First-principles data

RuO adsorbed on O-precovered Ru(0001) with 7.9 O atoms per nm², supercell area of 1.02 nm² by rev-vdW-DF2 → minimum Ru-Ru bond length between adsorbate and surface 2.39 angstrom, adsorbate Ru–O bond length 1.68 angstrom